{"compound": "[Si(C2H4NO2)(OH)3](aq)", "system": "trigonal bipyramidal, singlet, ligand bound by 1 amine N and 1 carboxyl O; ligand, in any protonation state: glycinate", "method": "B3LYP-D4/C-PCM with no outer waters", "O–H bond length of the H with the most positive partial charge [Å]": 0.969, "zero-point vibrational energy (ZPVE) [kJ mol⁻¹]": 304.7, "Si coordination number": 5}